Calculated properties

amorphous HfO2 with 6.7 OH per nm², reaction O-H* + Hf(NMe2)4 → O-Hf(NMe2)3* + HNMe2 (Hf(NMe2)4 = tetrakis(dimethylamido)hafnium) at a full inhibitor layer of methoxytrimethylsilane (bound by SiMe3(OMe) + H* → SiC3H9* + CH4O; 2.5 per nm²), 1.19 nm² cell, gas at 10 Pa; transition-state theory on r2SCAN+rVV10 (remark: not checked against measurements; a surface atom is drawn up, over an unknown barrier; one patch of a glass that a learned potential made; the top may be a constrained point on the way into the layer; with estimated vibrations); log10 of the net turnover frequency in s⁻¹ at 150 °C, neglecting competing reactions -14.3; log10 of the net turnover frequency in s⁻¹ at 250 °C, neglecting competing reactions -12.6; log10 of the net turnover frequency in s⁻¹ at 350 °C, neglecting competing reactions -11.4